Task: estimate the DFT-r2SCAN result for an ordered alloy formed by replacing 1 out of every 8 Al atoms with Mg in AlN (aluminum nitride) (P63mc) (wurtzite, charge-neutral Al7MgN8 supercell, space group P3m1, uniaxial tension along [0001], other stress components relaxed).
Answer: Al-N bond length (most elongated bond of this type) under a tensile strain of 12.5% 2.169 Å, Al-N bond length (most elongated bond of this type) under a tensile strain of 14.2% 2.301 Å, Al-N bond length (most elongated bond of this type) under a tensile strain of 14.7% 2.341 Å, Al-N bond length (most elongated bond of this type) under a tensile strain of 15% 2.364 Å and Al-N bond length (most elongated bond of this type) under a tensile strain of 15.3% 2.466 Å